Cu6 supported on Si(100)-2×1 saturated with OH and H (one of each per dimer, all OH on the same side of the row), lowest-energy structure found, unreacted with the surface
functional: HSE06+D3(BJ)//r2SCAN+rVV10
remark: the same calculation in r2SCAN+rVV10 missed its lab check; an atom lies within the surface; includes the cost of raising sunken adatoms to the surface; rests on an intact structure that is metastable against reacting with the surface
cluster binding energy per atom vs. separated adatoms on the surface (positive = bound): 0.63 eV

6-atom Mo nucleus on low-cristobalite SiO2(101) carrying 4.9 Si-H surface species per nm², lowest-energy structure found, unreacted with the surface
functional: rev-vdW-DF2
remark: the same calculation in r2SCAN+rVV10 missed its lab check; rests on an intact structure that is metastable against reacting with the surface
cluster binding energy per atom vs. separated adatoms on the surface (positive = bound): 3.52 eV
adatom detachment energy (one atom, final state an isolated adatom): 4.12 eV
excess energy per atom relative to the bulk metal: 3.03 eV
Eb = (E_slab + n E_atom − E_cluster/slab)/n: 3.73 eV
E_frag (4 + 2 atoms, fragments adsorbed): 4.60 eV

Rh_4 on hydroxylated α-Al2O3(0001) (15.3 bridging OH nm⁻²), lowest-energy structure found, unreacted with the surface
functional: rev-vdW-DF2
remark: the same calculation in r2SCAN+rVV10 missed its lab check
cluster binding energy per atom vs. separated adatoms on the surface (positive = bound): 1.84 eV
adatom detachment energy (one atom, final state an isolated adatom): 2.80 eV
excess energy per atom relative to the bulk metal: 2.90 eV
Eb = (E_slab + n E_atom − E_cluster/slab)/n: 3.21 eV
E_frag (2 + 2 atoms, fragments adsorbed): 3.41 eV

clean TiN(100) surface with an adsorbed Ir_6 cluster, lowest-energy structure found, unreacted with the surface
functional: DFT (PBEsol)
remark: the same calculation in r2SCAN+rVV10 missed its lab check; a larger cell may hold a lower, longer shape
cluster binding energy per atom vs. separated adatoms on the surface (positive = bound): 1.28 eV
adatom detachment energy (one atom, final state an isolated adatom): 1.32 eV
excess energy per atom relative to the bulk metal: 1.80 eV
Eb = (E_slab + n E_atom − E_cluster/slab)/n: 6.58 eV
E_frag (4 + 2 atoms, fragments adsorbed): 1.87 eV
E_frag (3 + 3 atoms, fragments adsorbed): 2.37 eV

Cu(111)-supported Ti2 cluster, lowest-energy structure found, unreacted with the surface
functional: RPBE
remark: the same calculation in r2SCAN+rVV10 missed its lab check
cluster binding energy per atom vs. separated adatoms on the surface (positive = bound): 0.37 eV
adatom detachment energy (one atom, final state an isolated adatom): 0.74 eV
excess energy per atom relative to the bulk metal: 1.50 eV
Eb = (E_slab + n E_atom − E_cluster/slab)/n: 3.32 eV

a 4-atom Cu cluster on monolayer MoS2, lowest form found, unreacted with the surface
functional: DFT (PBEsol)
remark: the same calculation in r2SCAN+rVV10 missed its lab check
cluster binding energy per atom vs. separated adatoms on the surface (positive = bound): 0.61 eV
adatom detachment energy (one atom, final state an isolated adatom): 1.05 eV
excess energy per atom relative to the bulk metal: 1.67 eV
Eb = (E_slab + n E_atom − E_cluster/slab)/n: 2.41 eV
E_frag (2 + 2 atoms, fragments adsorbed): 1.32 eV

a 6-atom Au cluster on bare θ-TaN(0001), ending in Ta, lowest form found, unreacted with the surface
functional: r2SCAN+rVV10
remark: this method missed its lab check; a larger cell may hold a lower, longer shape; the program warned about an electronic state; the slab's magnetism may be an artefact
cluster binding energy per atom vs. separated adatoms on the surface (positive = bound): -0.05 eV
adatom detachment energy (one atom, final state an isolated adatom): -0.03 eV
excess energy per atom relative to the bulk metal: -0.86 eV
Eb = (E_slab + n E_atom − E_cluster/slab)/n: 4.68 eV
E_frag (4 + 2 atoms, fragments adsorbed): 0.01 eV
E_frag (3 + 3 atoms, fragments adsorbed): -0.04 eV

Al_4 cluster on graphene, lowest-energy structure found, unreacted with the surface
functional: DFT (PBEsol)
remark: the same calculation in r2SCAN+rVV10 missed its lab check
cluster binding energy per atom vs. separated adatoms on the surface (positive = bound): 0.52 eV
adatom detachment energy (one atom, final state an isolated adatom): 1.10 eV
excess energy per atom relative to the bulk metal: 2.02 eV
Eb = (E_slab + n E_atom − E_cluster/slab)/n: 1.79 eV
E_frag (2 + 2 atoms, fragments adsorbed): 1.96 eV